Compound  Symmetry  System  Theory  Result  experimental value
Li2BaSnSe4  I-42m  -  HSE06 hybrid DFT  calculated minimum direct energy gap 2.62 eV  band gap 2.18 eV (tetragonal)
Eu2Rh3Au  R-3m  -  r2SCAN meta-GGA  total magnetic moment per atom 2.17 μB per atom  -
Li3Lu2Cl9  P1  wavelength: 1064  at 1064 nm, r2SCAN carried to HSE06's gap by Miller's rule  largest effective NLO coefficient among phase-matching directions at 1064 nm 0.00 pm/V; phase-matched second-harmonic figure of merit d_eff²/n³ at a fundamental wavelength of 1064 nm 0.00 pm²/V²; d_powder(1064 nm) 0.33 pm/V; d_max at 1064 nm for E(2ω) ∥ E(ω) 0.48 pm/V  -
Li4Fe4N5  I-4m2  -  r2SCAN meta-GGA  crystal density 4.25 g/cc; formation energy ΔEcp relative to the most competing phases 103 meV per atom; cohesive energy 4.06 eV per atom; density of states at the Fermi level 0.26 per eV per atom  -
Na2CrN2  I2_12_12_1  -  r2SCAN+rVV10  crystal density 3.31 g/cc; formation energy ΔEcp relative to the most competing phases 142 meV per atom; cohesive energy 3.51 eV per atom; density of states at the Fermi level 0.20 per eV per atom  -
CrNbO4  I4_1md  -  r2SCAN meta-GGA  crystal density 5.32 g/cc; formation energy ΔEcp relative to the most competing phases 9 meV per atom; cohesive energy 6.25 eV per atom  -
Mg2TaN3  C2/m  -  r2SCAN meta-GGA  crystal density 7.23 g/cc; formation energy ΔEcp relative to the most competing phases -205 meV per atom; cohesive energy 5.61 eV per atom  -
Mn2OsVO6  P1  -  r2SCAN+U  total magnetic moment per atom 0.90 μB per atom  -